Computed values

Crystal; Symmetry; System; Theory; Remark; Result
gaseous InF(OH); -; name: fluoro(hydroxo)indium; binary-encounter-Bethe (BEB) theory on Hartree-Fock orbitals with an ωB97M-V threshold; not checked against measurements; "total electron-impact ionization cross section at 70 eV 6.21 Å²; total electron-impact ionization cross section at 100 eV 6.47 Å²; total electron-impact ionization cross section at 200 eV 5.79 Å²; total electron-impact ionization cross section at 500 eV 3.80 Å²; total electron-impact ionization cross section at 1000 eV 2.42 Å²"
amorphous gallium zinc oxide with an atomic Ga:Zn ratio of 1:5; -; "O atom (neighbours Zn at 1.93 Å (which has 4 O), Zn at 1.94 Å (4 O), Zn at 1.96 Å (4 O), Zn at 2.06 Å (5 O); 3.55 Å from the defect) at an O vacancy (charge 0; the missing O was bonded to 4 Zn; nearest metals Zn at 1.5 Å, Zn at 1.6 Å, Zn at 2.3 Å, Zn at 2.4 Å and Zn at 3.6 Å)"; r2SCAN; "not checked against measurements; a learned potential made the glass; with the core hole its sign may differ"; "O 1s BE shift (initial state only) vs. mean O BE of the defect-free film -0.46 eV; initial-state chemical shift of the O 1s XPS binding energy from the same atom's defect-free value -0.46 eV"
diamond cubic silicon; -; copper substitutional, charge -2, spin 1/2, about Cs symmetry, nucleus: Si with 1 Cu at 2.27 Å and 3 Si at 2.33 to 2.37 Å, 3.61 Å from the atom with the most spin, mean of 2 alike; PBEsol on HSE06 geometries; the isotropic part lacks core polarization; "A_iso(²⁹Si) -39.5 MHz; axial component b of the ²⁹Si hyperfine tensor (A∥ = a + 2b) -6.86 MHz"
amorphous TiO2 film surface with an areal OH density of 4.1/nm²; -; "HfCl4 adsorbed on a full inhibitor layer of (dimethylamino)trimethylsilane (bound by SiMe3(NMe2) + H* → SiC3H9* + C2H7N; 3.4 per nm²), less one molecule per cell,, lateral cell area: 1.46 nm²"; transition-state theory on HSE06-D3(BJ)//r²SCAN+rVV10; "not checked against measurements; one patch of a glass that a learned potential made; with estimated vibrations"; "molecular desorption activation energy from the local Arrhenius slope at 250 °C 1.93 eV; log10 of the molecular desorption rate constant in s⁻¹ at 150 °C -4.6; log10 of the molecular desorption rate constant in s⁻¹ at 250 °C -0.1; log10 of the molecular desorption rate constant in s⁻¹ at 350 °C 2.8"
gaseous NbO(NH2); -; name: amidooxoniobium; ωB97M-V//ωB97X-D3(BJ); "not checked against measurements; spin-contaminated"; EA_vert 0.87 eV
fluorinated β-Ga2O3(010) with 11.6 F/nm²; -; reaction Ga* + 3 F* + 3 Hhfac(g) → Ga vacancy + Ga(hfac)3(g) + 3 HF(g) at a top Ga atom (originally bonded to 3 F and 2 O), lateral cell area of 1.37 nm²; HSE06-D3(BJ)//r²SCAN+rVV10; "r2SCAN+rVV10 missed its lab check on which materials etch; the surface is metastable, as it has a lower form"; overall ΔE per removed atom 2.93 eV
wurtzite zinc oxide; -; substitutional copper on the zinc site neighboring a vacancy on the zinc sublattice, minimum-energy configuration at every charge state; DD-r²SCAN; not checked against measurements; "minimum principal component of the elastic dipole tensor, charge state -1, Fermi level at the valence band maximum (positive for expansion) -1.0 eV; intermediate principal component of the defect elastic dipole in charge state -1, Fermi energy at the valence-band maximum, positive for a defect that expands the host -0.6 eV; largest principal value of the elastic dipole tensor in charge state -1 with the Fermi level at the VBM (positive for lattice expansion) 1.0 eV"
a shorted capacitor of wurtzite Al0.67Sc0.33N (0001) on Pt(111) and under Ti-ended TiN(111); -; 8 cation planes thick, ordered alloy with zigzag chains of the rarer cation, fcc Pt and rock-salt TiN strained to fit the film, abrupt single-domain model, at the bottom electrode; PBEsol on r²SCAN+rVV10 geometries; "the same calculation in r2SCAN+rVV10 missed its lab check; the top electrode is strained by up to 5.6%; includes any change in the interface's bonding"; electron barrier change ΔΦ_n upon polarization switching (away from the electrode minus toward it) -0.36 eV
unsupported 5-cation-layer ZrO2 (111) slab cleaved from the monoclinic P21/c phase; -; 5 H2O adsorbed on each surface per 49 Å² cell; PBEsol on r²SCAN+rVV10 geometries; the same calculation in r2SCAN+rVV10 missed its lab check; "E_surf (mean of both faces, relative to the crystal and free H2O at 0 K) -0.53 J/m2; [E(slab + n H2O) − E(bare slab) − n E(H2O)]/n -1.117 eV"
the reaction SiO* → O* + Si* on W(110); -; -; harmonic transition-state theory on r²SCAN+rVV10//rev-vdW-DF2; the same calculation in rev-vdW-DF2 missed its lab check on barriers; "log10 of the forward rate constant in s⁻¹ at 200 °C 12.1; log10 of the forward rate constant in s⁻¹ at 300 °C 12.3; log10 of the forward rate constant in s⁻¹ at 400 °C 12.4; log10 of the reverse rate constant in s⁻¹ at 300 °C, per site at unit coverages 1.5; log10 γ at 300 °C, γ = reaction probability per gas-surface collision 0.0"
isolated neutral Xe–Pb diatomic system; -; lowest-lying state found, unrestricted orbitals; scalar-relativistic r²SCAN; -; "net number of unpaired spins at a separation of 1 Å 2; net number of unpaired spins at a separation of 1.1 Å 2; net number of unpaired spins at a separation of 1.2 Å 2; net number of unpaired spins at a separation of 1.3 Å 2; net number of unpaired spins at a separation of 1.4 Å 2; net number of unpaired spins at a separation of 1.5 Å 2"
gaseous CS2; -; name: carbon disulfide; ωB97M-V//ωB97X-D3(BJ); -; "ionisation energy (vertical) 9.99 eV; adiabatic IP 9.95 eV"
In2O3 in the amorphous state; -; "In atom (bonded to 5 O; 3.52 Å from the defect) at an O vacancy (charge +2; the missing O was bonded to 4 In; nearest metals In at 2.1 Å, In at 2.2 Å, In at 2.3 Å, In at 2.7 Å and In at 3.5 Å)"; LAK on r²SCAN geometries; "such values missed their lab check, which had only other elements; a learned potential made the glass; the structure isn't a minimum in HSE06; includes a lasting rearrangement of the glass"; QCC C_Q for In-115 198 MHz
amorphous SiO2 film surface with an areal OH density of 4.1/nm²; -; "reaction PhCOOH → C7H5O2* + H* (by O-H scission, opening one of the surface's Si-O bonds; PhCOOH = benzoic acid), lateral cell area 1.45 nm², under 10 Pa of gas"; transition-state theory on rev-vdW-DF2//r²SCAN+rVV10; "this method missed its lab check on sticking probabilities; one patch of a glass that a learned potential made; the slab has a lower form; with estimated vibrations"; log10 of the forward rate constant from the adsorbed state (s⁻¹) at 250 °C 2.2
C at the Σ17 (410)[001] symmetric tilt grain boundary in fcc Cu; -; interstitial solute, 3.79×10¹⁴ atoms/cm²; PBEsol + Landauer transport; "the same calculation in r2SCAN missed its lab check on pure metals' clean boundaries; may not be converged"; "added area-specific resistance vs. the undoped boundary 0.397 fΩ m²; RA 0.525 fΩ m²; mean electron reflection probability 37.5 %; Landauer conductance per unit area 0.7132 ×10¹⁵ S/m²"
SiBr3N(CH3)2* → SiBr2N(CH3)2* + Br* on the Si-terminated TaSi2(10-12) surface; -; -; RPBE//rev-vdW-DF2; not checked against measurements; reaction energy with each species adsorbed separately -1.21 eV
amorphous In-Ga-Zn-O (In:Ga:Zn = 4:2:3); -; "O atom (neighbours Zn at 1.96 Å (which has 4 O), Ga at 2.02 Å (3 O), Zn at 2.06 Å (4 O), In at 2.09 Å (6 O); 3.17 Å from the defect) at an O vacancy holding one H (charge -1; as H on metal; the missing O was bonded to 1 In, 1 Ga and 1 Zn; nearest metals Ga at 1.4 Å, In at 1.8 Å, Zn at 2.2 Å, In at 3.2 Å and Zn at 3.3 Å)"; LAK on r²SCAN geometries; "such values missed their lab check; a learned potential made the glass; it may ionize in a larger cell; metals trap two of the electrons, and in HSE06 such forms are almost never as stable as charge +1"; "nuclear quadrupole coupling constant C_Q of ¹⁷O 1.77 MHz; EFG tensor asymmetry 0.73"
IGZO (InGaZnO4); P2/m; substitutional aluminum on the gallium site neighboring substitutional nitrogen on the oxygen site, cation-ordered supercell, global-minimum configuration found per charge state; HSE06; not checked against measurements; "relaxation volume of the defect with charge +2, electron chemical potential at the VBM 10.5 Å^3; ΔV_rel (q = +2, E_F = E_C) 17.9 Å^3"
surface reaction NHN(a) → N2(a) + H(a) on the N termination of ε-TaN(10-11); -; -; RPBE//rev-vdW-DF2; -; reaction barrier measured from the adsorbed reactant 1.31 eV
Cu_5 supported on the 0.5 ML (2×1) phase of O chemisorbed in the threefold hollows of Mo(110); -; lowest-energy structure found, unreacted with the surface; RPBE; "the same calculation in r2SCAN+rVV10 missed its lab check; a larger cell may hold a lower, longer shape"; "cluster binding energy per atom vs. separated adatoms on the surface (positive = bound) 0.16 eV; adatom detachment energy (one atom, final state an isolated adatom) 0.12 eV; excess energy per atom relative to the bulk metal 0.73 eV; E_b = (E_slab + n E_atom − E_cluster/slab)/n 2.31 eV"
the reaction AlH(CH3)I* → AlH(CH3)* + I* on Al-terminated γ-TiAl(110); -; -; harmonic transition-state theory on RPBE//rev-vdW-DF2; -; "log10 of the forward rate constant in s⁻¹ at 200 °C 11.7; log10 of the forward rate constant in s⁻¹ at 300 °C 11.8; log10 of the forward rate constant in s⁻¹ at 400 °C 11.9; log10 of the reverse rate constant in s⁻¹ at 300 °C, per site at unit coverages 11.5; log10 γ at 300 °C, γ = reaction probability per gas-surface collision 0.0"
Ag_Sc defect 0.2 Å beneath the Al/Sc-terminated (111) surface of Al3Sc; -; -; rev-vdW-DF2; this method missed its lab check on pure metals; "substitution energy E_sub (Ag on the Sc site, elemental solid reference states) 1.75 eV; energy of segregation from the corresponding site 4.9 Å deep to this site (negative if favorable) -0.96 eV"
gaseous Al(Me-amd)(CH3)2; -; Me-amd: N,N'-dimethylacetamidinate; ωB97X-D3(BJ); -; molecular dipole moment 4.05 D
EI fragmentation BaBr + e⁻ → Br⁺ + Ba + 2e⁻ in the gas phase; -; -; ωB97M-V//ωB97X-D3(BJ); not checked against measurements; thermochemical threshold E_th(0 K) 15.57 eV